{"formula": "chlorine-terminated silicon (111) surface (one Cl per topmost atom) after replacing 0.9 chlorine atoms per square nanometer with fluorine", "case": "recoil ejection of SiF from the surface, kick along the outward normal to the group SiF as a whole, which has 3 Si-Si bonds to the surface and whose Si lies 2.07 Å below the highest atom, 1.15 nm² cell at 0 K", "xc": "r2SCAN meta-GGA", "remark": "this method missed its lab check on differences between elements' cohesive energies", "unrelaxed binding energy of SiF (cost of removal as a neutral unit, all atoms fixed) [eV]": 6.19}
{"formula": "fluorinated monoclinic HfO2(001), with 7.6 bridging F per nm², then modified (added HF: 0.9 per nm²)", "case": "recoil ejection of HfF from the surface, kick along the outward normal to the group HfF as a whole, which has 4 Hf-O and 2 Hf-F bonds to the surface and whose Hf lies 1.74 Å below the highest atom, 1.06 nm² cell at 0 K", "xc": "r2SCAN+rVV10 on r2SCAN geometries", "remark": "not checked against measurements", "unrelaxed binding energy of HfF (cost of removal as a neutral unit, all atoms fixed) [eV]": 21.14}
{"formula": "O/Al(111) at a coverage of 14.5 atoms/nm²", "case": "recoil ejection of O from the surface, kick along the outward normal to the O atom, which has 3 O-Al bonds to the surface and is outermost, 0.83 nm² cell at 0 K", "xc": "r2SCAN+rVV10 on r2SCAN geometries", "remark": "the same calculation in r2SCAN missed its lab check on differences between elements' cohesive energies", "energy to remove a neutral O atom to infinity without relaxation [eV]": 8.76}
{"formula": "bare buckled-dimer Ge(100)-p(2×2) + F (1.6 nm⁻²)", "case": "recoil ejection of F from the surface, kick along the outward normal to the F atom, which has 1 F-Ge bond to the surface and is outermost, 1.28 nm² cell at 0 K", "xc": "HSE06 on r2SCAN geometries", "remark": "the same calculation in r2SCAN missed its lab check on differences between elements' cohesive energies", "energy to remove a neutral F atom to infinity without relaxation [eV]": 4.66}
{"formula": "H-capped Si0.5Ge0.5(100)-(2×1) surface (one H per dimer atom) to which 13.1 O per nm² have been added", "case": "recoil ejection of Si(OH)2 from the surface, kick along the outward normal to the group Si(OH)2 as a whole, which has 2 Si-O bonds to the surface and whose Si lies 1.80 Å below the highest atom, 1.22 nm² cell at 0 K", "xc": "PBEsol on r2SCAN geometries", "remark": "not checked against measurements", "unrelaxed binding energy of Si(OH)2 (cost of removal as a neutral unit, all atoms fixed) [eV]": 9.22}
{"formula": "AlN(0001), with OH on three in four of the top Al atoms and H2O on the rest", "case": "recoil ejection of Al(OH2) from the surface, kick along the outward normal to the group Al(OH2) as a whole, which has 3 Al-N bonds to the surface and whose Al lies 2.36 Å below the highest atom, 1.00 nm² cell at 0 K", "xc": "r2SCAN+rVV10 on r2SCAN geometries", "remark": "not checked against measurements", "unrelaxed binding energy of Al(OH2) (cost of removal as a neutral unit, all atoms fixed) [eV]": 15.34}
{"formula": "α-cristobalite SiO2(101) surface with 4.9 F atoms per nm²", "case": "recoil ejection of Si from the surface, kick along the outward normal to the Si atom, which has 4 Si-O bonds to the surface and lies 2.44 Å below the highest atom, 1.63 nm² cell at 0 K", "xc": "HSE06 on r2SCAN geometries", "remark": "not checked against measurements", "energy to remove a neutral Si atom to infinity without relaxation [eV]": 21.54}
{"formula": "(100)-oriented TiN with 5.6 × 10¹⁴ hydrogen atoms/cm² added to its bare surface", "case": "recoil ejection of NH2 from the surface, kick along the outward normal to the group NH2 as a whole, which has 2 N-Ti bonds to the surface and whose N lies 0.71 Å below the highest atom, 0.71 nm² cell at 0 K", "xc": "PBEsol on r2SCAN geometries", "remark": "not checked against measurements", "unrelaxed binding energy of NH2 (cost of removal as a neutral unit, all atoms fixed) [eV]": 4.29}
{"formula": "N/Cu(110) at a coverage of 16.7 atoms/nm²", "case": "recoil ejection of N from the surface, kick along the outward normal to the N atom, which has 4 N-Cu bonds to the surface and lies 0.05 Å below the highest atom, 0.72 nm² cell at 0 K", "xc": "PBEsol on r2SCAN geometries", "remark": "the same calculation in r2SCAN missed its lab check on differences between elements' cohesive energies", "energy to remove a neutral N atom to infinity without relaxation [eV]": 6.45}
{"formula": "H/W(110) at a coverage of 7.1 atoms/nm²", "case": "recoil ejection of W from the surface, kick along the outward normal to the W atom, which has 10 W-W and 3 W-H bonds to the surface and lies 1.07 Å below the highest atom, 0.85 nm² cell at 0 K", "xc": "r2SCAN meta-GGA", "remark": "this method missed its lab check on differences between elements' cohesive energies; the free atom's calculated spin isn't the real one's", "energy to remove a neutral W atom to infinity without relaxation [eV]": 10.20}
{"formula": "reconstructed amorphous Al2O3 with OH", "case": "recoil ejection of H from the surface, kick along the outward normal to the H atom, which has 1 H-O bond to the surface and is outermost, 1.11 nm² cell at 0 K", "xc": "HSE06 on r2SCAN geometries", "remark": "not checked against measurements; a learned potential made the glass", "energy to remove a neutral H atom to infinity without relaxation [eV]": 5.53}
{"formula": "S/Mo(100) at a coverage of 7.6 atoms/nm²", "case": "recoil ejection of MoS from the surface, kick along the outward normal to the group MoS as a whole with ligands that it shared with its neighbours, which has 9 Mo-Mo, 3 Mo-S and 4 S-Mo bonds to the surface and whose Mo lies 1.25 Å below the highest atom, 0.79 nm² cell at 0 K", "xc": "r2SCAN+rVV10 on r2SCAN geometries", "remark": "the same calculation in r2SCAN missed its lab check on differences between elements' cohesive energies", "unrelaxed binding energy of MoS (cost of removal as a neutral unit, all atoms fixed) [eV]": 9.79}